First-principles data

Mn<sub>2</sub>As (P4/nmm, tetragonal), +3% uniaxial strain along [100] by r²SCAN => calculated band gap 0.00 eV
ZnAu<sub>2</sub>GeS<sub>4</sub> (I-42m, tetragonal) by r2SCANh => calculated band gap 0.67 eV
Ta<sub>4</sub>Zr<sub>4</sub>Se<sub>3</sub>S (I4mm, tetragonal) by rVV10 => density of states within about 0.4 eV of the Fermi level 0.566 states/eV per atom, shear modulus (Hill average) 49.16 GPa, Young's modulus (Hill average) 122.3 GPa, elastic constant C11 269.9 GPa, elastic constant C12 27.07 GPa, elastic constant C13 43.83 GPa
Tl2Na2TiTe4 (C222), on the lattice of Cs2Na2TiTe4 by HSE => calculated smallest direct gap 2.137 eV
VCu<sub>2</sub>Te<sub>4</sub> (P-42m, tetragonal) by HSE06+D3(BJ) => calculated band gap 0.00 eV
NiNbGe (P6<sub>3</sub>mc, hexagonal) by r²SCAN => resistivity times mean free path, ρλ (along c) 8.985 10⁻¹⁶ Ω m²
Cu<sub>2</sub>Mg<sub>2</sub>Ba (I4/mmm, tetragonal), +0.75% uniaxial strain along [001] by DFT-LDA => density of states within about 0.2 eV of the Fermi level 0.558 states/eV per atom, energy relative to the unstrained cell 0.088 meV/atom, uniaxial stress, positive in tension 0.263 GPa
TiHfSe<sub>2</sub>Te<sub>2</sub> (P3m1, trigonal), -1% biaxial strain in the (0001) plane by r2SCAN+rVV10 => strain normal to the (0001) plane 0.590 %
Hg<sub>3</sub>CdSe<sub>2</sub>Te<sub>2</sub> (Cmm2, orthorhombic) by PET-OMAD-S (machine-learned potential) => volume 31.5 Å³ per atom
NiY<sub>2</sub>N<sub>2</sub> (I4/mmm, tetragonal) by MACE-MPA-0 (machine-learned potential) => formation energy -1.31 eV per atom
CaIn2TiO6 (R3) by GGA-PBEsol => volume 12.4 Å³ per atom
Cd<sub>3</sub>MgSe<sub>3</sub>S (R3m, rhombohedral) by GGA-PBEsol => formation energy -0.74 eV per atom
YZrN2 (R-3m) by r²SCAN => resistivity from phonons at 300 K (in the basal plane) 14.41 μΩ cm, resistivity from phonons at 300 K (along c) 13.00 μΩ cm, electron-phonon coupling constant λ 0.466, electrons' mean free path at 300 K 8.883 nm
MoNaCsCl<sub>6</sub> (P312, trigonal) by MACE-MPA-0 (machine-learned potential) => lowest optical phonon at the zone centre (negative if imaginary) 16.36 cm⁻¹
TaHf<sub>3</sub>O (Pm-3m, cubic), +4.5% uniaxial strain along [110] by r²SCAN => density 13.66 g/cm³, mean distance to the nearest neighbour 2.401 Å, shortest distance from Hf to its first shell of neighbours 2.167 Å, longest distance from Hf to its first shell of neighbours 2.268 Å, mean transverse strain -1.172 %
IrPtAl2 (Pmmm) by mBEEF => density of states within about 0.2 eV of the Fermi level 0.242 states/eV per atom, mean Fermi velocity 9.105 10⁵ m/s
Sn<sub>4</sub>AuCo (P4/mmm, tetragonal) by DFT-LDA => density of states within about 0.2 eV of the Fermi level 0.477 states/eV per atom
Si<sub>3</sub>GeTe<sub>4</sub>I<sub>4</sub> (P1, triclinic), -0.75% biaxial strain in the (010) plane by r2SCAN+D3(BJ) => lowest optical phonon at the zone centre (negative if imaginary) 28.88 cm⁻¹
WTi<sub>3</sub>CN (Imm2, orthorhombic) by r2SCAN+SOC (remark: doubtful: it includes the strain energy of another functional's geometry) => formation energy -0.87 eV per atom
HgRh<sub>2</sub>Nb (I4/mmm, tetragonal) by SevenNet-l3i5 (machine-learned potential) (remark: doubtful: it relaxed to a cell whose proportions differ from the given one's by over 8%) => elastic constant C44 68.59 GPa, Poisson's ratio (Hill average) 0.420, longitudinal speed of sound in a polycrystal 4.294 km/s, transverse speed of sound in a polycrystal 1.593 km/s, elastic Debye temperature 211.3 K
Li<sub>3</sub>NaB<sub>2</sub>F<sub>10</sub> (C2/m, monoclinic) by HISS => volume 10.9 Å³ per atom
Pb<sub>7</sub>S<sub>2</sub>Se<sub>2</sub>Te<sub>3</sub> (C2/m, monoclinic) by GGA-PBEsol => calculated smallest direct gap 0.265 eV
La2NbAsO8 (I-4m2), +2% biaxial strain in the (100) plane, other dimensions held by GGA-PBEsol => energy relative to the unstrained cell 11.29 meV/atom, mean in-plane stress, positive in tension 5.508 GPa
AlRhPd<sub>2</sub> (P4/mmm, tetragonal) by DFT-LDA => calculated band gap 0.00 eV